Calculated properties

a-InGaZnO4 (low density, 5.53 g/cc), O atom (bonded to 1 Ga and 2 Zn; 2.51 Å from the defect) at an O vacancy (charge +2; the missing O was bonded to 1 In, 1 Ga and 1 Zn; nearest metals Ga at 1.8 Å, Zn at 1.8 Å, In at 2.2 Å, Zn at 2.8 Å and Zn at 3.3 Å) | LAK on r2SCAN geometries (remark: such values missed their lab check; a learned potential made the glass) | ¹⁷O quadrupolar coupling constant C_Q: 5.13 MHz